| formula | case | method | remark | result |
|---|---|---|---|---|
| wz-CoO(0001) with 5.7 bridging OH nm⁻², as a model of the native oxide on cobalt | reaction O-H* + Ru(tmm)(CO)3 → O-Ru(CO)3(tmm·H)* (Ru(tmm)(CO)3 = tricarbonyl(trimethylenemethane)ruthenium) at a full inhibitor layer of (dimethylamino)trimethylsilane (bound by SiMe3(NMe2) + H* → SiC3H9* + C2H7N; 2.8 per nm²), 1.40 nm² cell, gas at 10 Pa | transition-state theory on optB88-vdW//r2SCAN+rVV10 | not checked against measurements; from a constrained structure, not a true saddle; the final products' energy is unknown; this method nearly closes the oxide's gap; with estimated vibrations | log10 of the net turnover frequency in s⁻¹ at 150 °C, neglecting competing reactions -52.6; log10 of the net turnover frequency in s⁻¹ at 250 °C, neglecting competing reactions -42.7; log10 of the net turnover frequency in s⁻¹ at 350 °C, neglecting competing reactions -35.9 |
| amorphous HfO2 with 6.7 OH per nm² | reaction Hf(NEtMe)4 → HfC12H32N4(H)* (in which the surface's O-H bond parts, with what it took from the surface in brackets; Hf(NEtMe)4 = tetrakis(ethylmethylamido)hafnium) at a full inhibitor layer of bis(dimethylamino)dimethylsilane (bound by SiMe2(NMe2)2 + H* → SiC4H12N* + C2H7N; 1.7 per nm²), 1.19 nm² cell, gas at 10 Pa | transition-state theory on ωB97M-V//r2SCAN+rVV10 | not checked against measurements; a product has no bond to the surface, and might desorb; one patch of a glass that a learned potential made; the product can fall back, so it assumes a further step that takes 1 s; with estimated vibrations | log10 of the net turnover frequency in s⁻¹ at 150 °C, neglecting competing reactions -8.4; log10 of the net turnover frequency in s⁻¹ at 250 °C, neglecting competing reactions -10.3; log10 of the net turnover frequency in s⁻¹ at 350 °C, neglecting competing reactions -11.6 |
| bare TiN(100) | reaction [C4H9S]* + TiI4 → I* + [C4H9S]TiI3 at a full inhibitor layer of butanethiol (bound by BuSH → C4H9S* + ½ H2; 5.6 per nm²), 1.78 nm² cell, gas at 10 Pa | transition-state theory on optB88-vdW//r2SCAN+rVV10 | not checked against measurements; from a constrained structure, not a true saddle; its electronic state is in doubt; the final products' energy is unknown; the reference layer relaxed to a lower form; the top may be a constrained point on the way into the layer; with estimated vibrations | log10 of the net turnover frequency in s⁻¹ at 250 °C, neglecting competing reactions -35.3; log10 of the net turnover frequency in s⁻¹ at 400 °C, neglecting competing reactions -27.8; log10 of the net turnover frequency in s⁻¹ at 550 °C, neglecting competing reactions -22.9 |
| amorphous SiO2 with 4.1 OH per nm² | reaction O-[C10H23Si]* + HfCp(NMe2)3 → O-Hf(C5H5)(NMe2)2* + [C10H23Si]NMe2 (HfCp(NMe2)3 = (cyclopentadienyl)tris(dimethylamido)hafnium) at a full inhibitor layer of (dimethylamino)dimethyl(octyl)silane (bound by SiMe2(nOct)(NMe2) + H* → SiC10H23* + C2H7N; 2.8 per nm²), 1.45 nm² cell, gas at 10 Pa | transition-state theory on optB88-vdW//r2SCAN+rVV10 | not checked against measurements; a higher saddle may lie on the way; a spectator ligand has slipped on or left its metal; an unconfirmed saddle; one patch of a glass that a learned potential made; the separated products may be too high; the slab has a lower form; with estimated vibrations | log10 of the net turnover frequency in s⁻¹ at 150 °C, neglecting competing reactions -36.3; log10 of the net turnover frequency in s⁻¹ at 250 °C, neglecting competing reactions -29.6; log10 of the net turnover frequency in s⁻¹ at 350 °C, neglecting competing reactions -25.6 |